Calculated properties

Q: What does r2SCAN with semicore states give for the 24 Ga atoms in low-density non-crystalline InGaZnO<sub>4</sub> (mass density 5.24 g/cm³) (quenched sample no. 4, free of defects) (remark: such values missed their lab check; a learned potential made the glass)?
A: The mean absolute ⁷¹Ga quadrupolar coupling constant C_Q over all sites is 17.3 MHz and the mean gallium-71 quadrupolar coupling magnitude C_Q for the 22 atoms with 4 oxygen nearest neighbours is 17.3 MHz.